DFT results

HSE gives the (001) surface of CaIrGaAl (space group C2/m) (21.3 Å thick) a theoretical E_g of 0.0 eV.

HISS predicts that the point defect I_Te (site 2 of 4) in NbMo3Se4Te4 (space group P3m1) (6.25% I doping) has a density of states within about 0.4 eV of the Fermi energy of 0.170 states/eV per atom.

r²SCAN predicts that Mg substituting for V in Ba3V2O8 (space group R-3m) (1 in 4) has a net μ_spin per cell of 3 μ_B and a maximum atom-resolved spin moment of 0.792 μ_B.

MACE-MPA-0+D3(BJ) (machine-learned potential) predicts that Cs4BiSbO5 (space group Cm) has a max. Γ phonon freq. (computed cell) of 658.8 cm⁻¹.

GGA-PBEsol gives the point defect Mo_As in NaMgAsO4 (space group I-4) (on 1 of 5 sublattice sites) a net μ_spin per cell of 0.926 μ_B.

DFT-LDA predicts that S substituting for As (site 2 of 5) in Ga2Al4As5Sb (space group Cm) (1 in 15) has a theoretical max. energy gap near E_F of 0.787 eV and a theoretical energy separation between the highest filled and lowest empty states of 0.000 eV.

GGA-PBEsol gives the point defect V_Cu⁰ (next to 3 Bi, 2 Cu and 3 Sn) in Au2Cu4Sn5Bi (space group P3m1) (36-atom supercell, referenced to the pure elements) a defect formation enthalpy ΔH_f of 0.2 eV.

r²SCAN gives the point defect Se_i⁰ in TiMo3Se5Te3 (space group P1) (24-atom supercell, referenced to the pure elements) (remark: doubtful: it includes the strain energy of another functional's geometry) a defect formation enthalpy ΔH_f of 1.9 eV.

r²SCAN predicts that the point defect Cd_i⁰ in La3CdAlS7 (space group P63) (24-atom supercell, referenced to the pure elements) has a defect formation enthalpy ΔH_f of 2.9 eV.

GGA-PBEsol predicts that the (010) surface of Ru5Rh (space group Cm) (6.7 Å thick) has a density of states within about 0.2 eV of the Fermi energy of 1.364 states/eV per atom.

HSE gives the point defect Hg_Li in Na2Li2RuO4 (space group C2/m) (on 1 of 6 sublattice sites) (remark: not the ground state) a theoretical energy separation between the highest filled and lowest empty states of 0.875 eV, a net μ_spin per cell of 7 μ_B and a maximum atom-resolved spin moment of 1.482 μ_B.

GGA-PBEsol gives a (001) film of Fe5Co6Al (about 12 Å thick ({110} on the underlying cubic axes)) a unit-cell edge length a of 3.968 angstrom, a unit cell dimension b of 5.612 angstrom, a mean distance to the closest neighbouring atom of 2.391 angstrom and a separation of the outermost nuclei along the surface normal of 10.00 angstrom.